Simulation summary

formula & symmetry & system & functional & remark & total energy per 25-atom cell referenced to the spin configuration whose moments reach 0.29 μB and add up to 1.53 μB [eV] \\
\hline
cobalt monosilicide (CoSi) & P2$_{1}$3, No. 198 & freestanding 0.76-nm-thick (111)-oriented thin film, 12 atomic layers, unlike faces with the top one Co-terminated and cut 0.71 Å above the next Si layer, with 3 O atoms/nm² adsorbed in an ordered layer on the top face, in a competing spin state with moments of up to 0.3 μB that sum to 1.05 μB & PBEsol on rescaled r2SCAN geometries & functionals differ widely on its moments & -0.001 \\